compound & case & theory & remark & result \\
\hline
subsurface H interstitial at the Al-terminated Al$_3$Ta(110) surface & energetically most favourable site up to 2.15 Å into the slab, at 1.4 H atoms per square nanometre & r2SCAN+rVV10 on rescaled rev-vdW-DF2 geometries & the same calculation in rev-vdW-DF2 missed its lab check on pure metals & energy change per hydrogen atom absorbed from H$_2$ gas (negative if energy is released) 0.47 eV; energy with respect to surface-adsorbed H 0.45 eV \\
atomic hydrogen occupying a subsurface interstice of nickel/silicon-terminated NiSi(111) & axes b < a < c, 1.3 H atoms/nm², most stable site up to 2.15 Å deep & r2SCAN+rVV10 on rescaled rev-vdW-DF2 geometries & the same calculation in rev-vdW-DF2 missed its lab check on pure metals & energy change per hydrogen atom absorbed from H$_2$ gas (negative if energy is released) 0.66 eV; energy with respect to surface-adsorbed H 1.43 eV \\
O at a subsurface interstitial site of Cu(100) & areal oxygen concentration 1.7 nm⁻², lowest-energy configuration with the atom 2.15–4.3 Å below the surface & rev-vdW-DF2 & this method missed its lab check on pure metals & absorption energy (O referenced to gas-phase H$_2$O − H$_2$, negative = exothermic) 2.30 eV; energy with respect to surface-adsorbed O 2.04 eV \\
atomic chlorine incorporated interstitially in tetragonal MoSi$_2$ just below its Si-terminated (112) facet & areal chlorine concentration 1.2 nm⁻², lowest-energy configuration with the atom 2.15–4.3 Å below the surface & BEEF-vdW on rescaled rev-vdW-DF2 geometries & the same calculation in rev-vdW-DF2 missed its lab check on pure metals; metastable, as a structure with a displaced host atom lies over 1 eV lower & chlorine incorporation energy for μ_Cl = E(HCl) − ½ E(H$_2$) (gas-phase references, negative if exothermic) 8.03 eV; energy with respect to surface-adsorbed Cl 9.51 eV \\
atomic phosphorus occupying a subsurface interstice of aluminum/scandium-terminated Al$_3$Sc(111) & areal phosphorus concentration 1.1 nm⁻², lowest-energy configuration with the atom 2.15–4.3 Å below the surface & RPBE on rescaled rev-vdW-DF2 geometries & the same calculation in rev-vdW-DF2 missed its lab check on pure metals; a host atom moved far off its site; metastable, as a structure with a displaced host atom lies over 1 eV lower & absorption energy of P relative to PH$_3$(g) − 3/2 H$_2$(g) (negative = exothermic) 1.33 eV; energy with respect to surface-adsorbed P 2.37 eV \\
subsurface C interstitial at the Si-terminated Mo$_3$Si(110) surface & areal carbon concentration 1.5 nm⁻², lowest-energy configuration with the atom 2.15–4.3 Å below the surface & RPBE on rescaled rev-vdW-DF2 geometries & the same calculation in rev-vdW-DF2 missed its lab check on pure metals & absorption energy E$_{abs}$ (C from gaseous CH$_4$ minus 2 H$_2$, negative values exothermic) 4.18 eV; energy with respect to surface-adsorbed C 1.48 eV \\
N at a subsurface interstitial site of Mo(110) & areal nitrogen concentration 1.8 nm⁻², lowest-energy configuration with the atom 2.15–4.3 Å below the surface & rev-vdW-DF2 & this method missed its lab check on pure metals & absorption energy of N relative to NH$_3$(g) − 3/2 H$_2$(g) (negative = exothermic) 1.08 eV; energy with respect to surface-adsorbed N 2.08 eV \\
O at a subsurface interstitial site of Pd(100) & energetically most favourable site up to 2.15 Å into the slab, at 1.6 O atoms per square nanometre & RPBE on rescaled rev-vdW-DF2 geometries & the same calculation in rev-vdW-DF2 missed its lab check on pure metals & absorption energy (O referenced to gas-phase H$_2$O − H$_2$, negative = exothermic) 2.59 eV; energy with respect to surface-adsorbed O 1.16 eV \\
subsurface interstitial B under the ferromagnetic Co(0001) surface & energetically most favourable site up to 2.15 Å into the slab, at 2.1 B atoms per square nanometre & RPBE on rescaled rev-vdW-DF2 geometries & the same calculation in rev-vdW-DF2 missed its lab check on pure metals & absorption energy of B relative to BH$_3$(g) − 3/2 H$_2$(g) (negative = exothermic) -0.27 eV; energy with respect to surface-adsorbed B -0.17 eV \\
subsurface interstitial O under the Al(111) surface & 2.0 O atoms/nm², most stable site 2.15 to 4.3 Å deep & BEEF-vdW on rescaled rev-vdW-DF2 geometries & the same calculation in rev-vdW-DF2 missed its lab check on pure metals & absorption energy (O referenced to gas-phase H$_2$O − H$_2$, negative = exothermic) -1.06 eV; energy with respect to surface-adsorbed O 0.90 eV \\
subsurface interstitial P under the Al-terminated γ-TiAl(110) surface & indices of the four-atom cell, 1.5 P atoms/nm², most stable site up to 2.15 Å deep & rev-vdW-DF2 & this method missed its lab check on pure metals & absorption energy of P relative to PH$_3$(g) − 3/2 H$_2$(g) (negative = exothermic) 0.12 eV; energy with respect to surface-adsorbed P 1.63 eV \\
O at a subsurface interstitial site of Nb(110) & energetically most favourable site up to 2.15 Å into the slab, at 1.6 O atoms per square nanometre & RPBE on rescaled rev-vdW-DF2 geometries & the same calculation in rev-vdW-DF2 missed its lab check on pure metals & absorption energy (O referenced to gas-phase H$_2$O − H$_2$, negative = exothermic) -0.46 eV; energy with respect to surface-adsorbed O 1.67 eV \\
atomic silicon occupying a subsurface interstice of aluminum/nickel-terminated NiAl(110) & areal silicon concentration 1.4 nm⁻², lowest-energy configuration with the atom 2.15–4.3 Å below the surface & r2SCAN+rVV10 on rescaled rev-vdW-DF2 geometries & the same calculation in rev-vdW-DF2 missed its lab check on pure metals; metastable, as a structure with a displaced host atom lies over 1 eV lower & absorption energy (Si taken from solid Si, negative if exothermic) 4.68 eV; energy with respect to surface-adsorbed Si 4.37 eV \\
O at a subsurface interstitial site of Ta(110) & areal oxygen concentration 1.6 nm⁻², lowest-energy configuration with the atom 2.15–4.3 Å below the surface & BEEF-vdW on rescaled rev-vdW-DF2 geometries & the same calculation in rev-vdW-DF2 missed its lab check on pure metals & absorption energy (O referenced to gas-phase H$_2$O − H$_2$, negative = exothermic) -1.18 eV; energy with respect to surface-adsorbed O 1.45 eV \\
Cl at a subsurface interstitial site of Rh(100) & areal chlorine concentration 1.7 nm⁻², lowest-energy configuration with the atom 2.15–4.3 Å below the surface & RPBE on rescaled rev-vdW-DF2 geometries & the same calculation in rev-vdW-DF2 missed its lab check on pure metals; a host atom moved far off its site & chlorine incorporation energy for μ_Cl = E(HCl) − ½ E(H$_2$) (gas-phase references, negative if exothermic) 5.56 eV; energy with respect to surface-adsorbed Cl 6.52 eV \\
subsurface H interstitial at the Si-terminated IrSi(011) surface & axes b < a < c, 1.3 H atoms/nm², most stable site up to 2.15 Å deep & rev-vdW-DF2 & this method missed its lab check on pure metals & energy change per hydrogen atom absorbed from H$_2$ gas (negative if energy is released) 0.62 eV; energy with respect to surface-adsorbed H 1.05 eV \\